{"compound": "zinc-blende GaP", "space_group": "F-43m", "system": "Sn on P's site", "method": "hybrid DFT (HSE06)", "remark": "not checked against measurements", "photoluminescence linewidth at 300 K for recombination of a conduction-band electron with the defect in charge state 0 [eV]": 0.30}
{"compound": "ferroelectric LiNbO3", "space_group": "R3c, No. 161", "system": "interstitial Ta atom (Ta_i)", "method": "DD-RSH-CAM", "remark": "a lower state may be missing; an unsure finite-size correction; the guest may have taken a host atom's site; this method missed its lab check on levels", "spectral width of the emission at T = 300 K (h⁺ capture, initial q = +4) [eV]": 0.70}
{"compound": "zincblende SiC", "system": "Ga substituting for C (Ga_C)", "method": "DD-RSH-CAM", "remark": "this method missed its lab check on levels", "spectral width of the emission at T = 300 K (h⁺ capture, initial q = -1) [eV]": 0.42}
{"compound": "In4AsP3", "space_group": "P-43m", "system": "interstitial N, an ordered alloy", "method": "DD-RSH-CAM", "remark": "a lower state may be missing; this method missed its lab check on levels", "photoluminescence linewidth at 300 K for recombination of a conduction-band electron with the defect in charge state +1 [eV]": 0.30}
{"compound": "gamma-InSe", "system": "interstitial Mo atom (Mo_i)", "method": "DD-RSH-CAM", "remark": "a lower state may be missing; this method missed its lab check on levels", "spectral width of the emission at T = 300 K (h⁺ capture, initial q = +1) [eV]": 0.25}
{"compound": "B-Ta2O5", "system": "interstitial Si atom (Si_i)", "method": "hybrid DFT (HSE06)", "remark": "a lower state may be missing; this method missed its lab check on levels", "spectral width of the emission at T = 300 K (h⁺ capture, initial q = +3) [eV]": 0.70}
{"compound": "wurtzite CdSe", "space_group": "P6_3mc, No. 186", "system": "Ta substituting for Cd (Ta_Cd)", "method": "DD-RSH-CAM", "spectral width of the emission at T = 300 K (h⁺ capture, initial q = +1) [eV]": 0.34}
{"compound": "rutile TiO2", "system": "Pt substituting for Ti (Pt_Ti)", "method": "hybrid DFT (HSE06)", "photoluminescence linewidth at 300 K for recombination of a conduction-band electron with the defect in charge state +1 [eV]": 0.62}
{"compound": "Hf1 O4 Zr1", "space_group": "P-1, No. 2", "system": "Ta substituting for Hf (Ta_Hf), alloy with an ordered atomic arrangement", "method": "DD-RSH-CAM", "remark": "this method missed its lab check on levels", "spectral width of the emission at T = 300 K (h⁺ capture, initial q = 0) [eV]": 0.68}
{"compound": "In3AlAs4", "space_group": "P-43m", "system": "P on In's site, an ordered alloy", "method": "hybrid DFT (HSE06)", "spectral width of the emission at T = 300 K (h⁺ capture, initial q = +1) [eV]": 0.27}
{"compound": "wurtzite BeO", "space_group": "P6_3mc, No. 186", "system": "Li substituting for Be (Li_Be)", "method": "hybrid DFT (HSE06)", "remark": "a lower state may be missing; not checked against measurements", "photoluminescence linewidth at 300 K for recombination of a conduction-band electron with the defect in charge state 0 [eV]": 0.91}
{"compound": "tetragonal PbTiO3", "space_group": "P4mm", "system": "Y on Pb's site", "method": "hybrid DFT (HSE06)", "remark": "this method missed its lab check on levels", "spectral width of the emission at T = 300 K (h⁺ capture, initial q = 0) [eV]": 0.64}